Calculated properties

Formula  System  Functional  Remark  Zinc-67 quadrupolar coupling C_Q [MHz]  EFG asymmetry parameter η
a-InGaZnO4 (cooling rate 270 K/ps)  Zn atom (bonded to 4 O; 2.63 Å from the defect) at an O vacancy holding one H (charge +1; as H on metal; the missing O was bonded to 1 In, 1 Ga and 2 Zn; nearest metals Ga at 1.9 Å, Zn at 2.0 Å, In at 2.1 Å, Zn at 2.6 Å and Ga at 3.5 Å)  r²SCAN  such values missed their lab check; a learned potential made the glass  29.1  0.61